DFT results

Task: estimate the r2SCAN result for a Zn atom (neighbours O at 1.79, 1.82 and 2.27 Å; nearest metal Zn at 2.90 Å; 2.9 Å from the defect) at an O vacancy (charge +1; the missing O was bonded to 1 In, 1 Ga and 2 Zn; nearest metals Zn at 2.1 Å, Ga at 2.2 Å, In at 2.4 Å, Zn at 2.9 Å and Zn at 2.9 Å) in underdense amorphous InGaZnO4 of density 4.75 g/cm³ (remark: a learned potential made the glass; this form is never the stable one in HSE06).
Answer: net s spin on the atom (in its PAW sphere) -0.005 electrons, net p spin on the atom (in its PAW sphere) 0.001 electrons and net d spin on the atom (in its PAW sphere) 0.016 electrons